Computed values

We ran DFT-PBE on purple plague (AuAl2) [Fm-3m] and found that its bulk modulus is 105 GPa.
We ran SevenNet-l3i5 (machine-learned potential) on Mn2Co4HgGe [R-3m] and found that its elastic constant C44 is 32.78 GPa, its Poisson's ratio (Hill average) is 0.407, its longitudinal speed of sound in a polycrystal is 4.832 km/s, its transverse speed of sound in a polycrystal is 1.913 km/s and its elastic Debye temperature is 277.8 K.
When Cd2SeTe [R3m] is calculated with PBE+D3(BJ) (remark: without LO-TO splitting), the highest zone-center phonon is 177 cm-1.
We ran DFT (LDA) on TaPF [P3m1] (remark: without LO-TO splitting) and found that its highest zone-center phonon is 407 cm-1.
When GeSc2S4 [I-4m2] is calculated with DFT-PBE, the density is 3.312 g/cm³, the mean distance to the nearest neighbour is 2.560 Å, the lattice constant a is 5.266 Å, the lattice constant c is 10.51 Å and the mean distance from the Sc site to its 6 nearest neighbours is 2.605 Å.
We ran DFT-PBEsol on Ti2AlN3 [P-3m1] (at 8 GPa) and found that its density of states within about 0.2 eV of the Fermi level is 0.247 states/eV per atom.
When rocksalt TiN (ε_biax = +1% in the (110) plane) is calculated with DFT-PBE, the density of states within about 0.2 eV of the Fermi level is 0.436 states/eV per atom, the mean Fermi velocity is 6.860 10⁵ m/s, the energy relative to the unstrained cell is 3.251 meV/atom and the mean in-plane stress, positive in tension is 5.574 GPa.
We ran PBE+D4 on Ga4Al4As7Sb [Pm] (uniaxial ε_[001] = -3%, ε_⊥ = 0) and found that its electron effective mass is 0.08 m_e.